## Hf4IrAg (P4/mmm)
r²SCAN results
absorption of a small sphere in water (400 to 700 nm): 13 μm²/μm³
absorption of a small sphere in water (700 to 1350 nm): 5.4 μm²/μm³

## ScPd12Bi3 (#123)
r²SCAN results
absorption of a small sphere in water (400 to 700 nm): 12 μm²/μm³
absorption of a small sphere in water (700 to 1350 nm): 3.9 μm²/μm³

## Ba2RhIr (#38)
r²SCAN results
absorption of a small sphere in water (400 to 700 nm): 12 μm²/μm³
absorption of a small sphere in water (700 to 1350 nm): 5.1 μm²/μm³

## MgPdAl (#62)
r²SCAN results
absorption of a small sphere in water (400 to 700 nm): 24 μm²/μm³
absorption of a small sphere in water (700 to 1350 nm): 3.5 μm²/μm³